Computed values

DFT-PBEsol run on tungsten vanadium oxide (WVO4) (Pmn21, orthorhombic), (010) face, 9.4 Å thick film finished: net spin moment = 0.29 μB/atom
DFT-PBEsol run on Fe-Co-Ga compound FeCo3Ga2 (P4/mmm, tetragonal), (110) face, 4.0 Å thick film finished: net spin moment = 1.04 μB/atom
DFT-PBEsol run on B2 ErZn (Pm-3m), (110) surface, 5.0 Å film finished: net spin moment = 1.13 μB/atom
PBEsol+SOC run on Zn2Cr3O8 (C2/m) finished: net spin moment = 0.46 μB/atom
hybrid DFT (HSE06) run on Y-Fe-Sn compound YFe4Sn6, (001)-oriented film, roughly 9 angstroms thick, using the ordered phase's crystallographic axes finished: net spin moment = 0.89 μB/atom
DFT (LDA) run on Sc-Ti-In compound Sc4TiIn5 (P4/mmm, tetragonal), (110) face, 6.6 Å thick film finished: net spin moment = 0.09 μB/atom
DFT-PBEsol run on half-Heusler NiMnSb, (110) face, 10.3 Å thick film finished: net spin moment = 1.33 μB/atom
hybrid DFT (HSE06) run on Co-Pt compound CoPt4, (10-11)-oriented film, t_film ≈ 7 Å, surface ∥ parent {733}_cubic, outermost Pt → Ir finished: net spin moment = 0.87 μB/atom
DFT-PBEsol run on RhCo5Ni (R3m), (11-20) surface, 5.0 Å film finished: net spin moment = 1.49 μB/atom
r²SCAN+rVV10 run on cobalt silicide (CoSi) (Pnma, orthorhombic) finished: net spin moment = 0.23 μB/atom
DFT-PBEsol run on EuZnSbF (P4/nmm, tetragonal), (101) face, 7.7 Å thick film finished: net spin moment = 1.75 μB/atom
HSE12s run on francium manganese bromide (FrMnBr3) (P63/mmc, hexagonal), (10-10) face, 13.2 Å thick film (remark: not the ground state) finished: net spin moment = 1.00 μB/atom
HISS run on Fe-Co-Ni compound FeCo3Ni2 (P3m1, trigonal), (11-20) face, 7.4 Å thick film finished: net spin moment = 1.78 μB/atom
DFT (r2SCAN) run on Ta-Mo-Fe compound Ta3Mo2Fe (P4/mmm, tetragonal), (110) face, 8.9 Å thick film finished: net spin moment = 0.22 μB/atom
DFT-PBEsol run on cerium iridium germanide (CeIrGe3) (I4mm, tetragonal), (100) face, 8.7 Å thick film finished: net spin moment = 0.10 μB/atom
DFT (r2SCAN) run on lanthanum chromium nitride (La3Cr2N6) (I4/mmm, tetragonal) (remark: doubtful) finished: net spin moment = 0.25 μB/atom